compound & space group & system & theory & remark & relaxed ΔW$_{sep}$ per Be atom (bulk-to-surface E$_{seg}$, negative if embrittling) [eV] & relaxed (W$_{sep}$ − W$_{sep}$,pure)/W$_{sep}$,pure [%] \\
\hline
Co (cobalt) & P6$_{3}$/mmc & (0001) cleavage through a layer of substitutional Be on Co sites, Be areal density 4.78 nm⁻², i.e. 1 per 4 in-plane primitive cells, uncharged cell, interlayer spacing 1.98 Å at the cut & r2SCAN on rescaled PBEsol geometries & the same calculation in PBEsol missed its lab check & -0.09 & -1.6 \\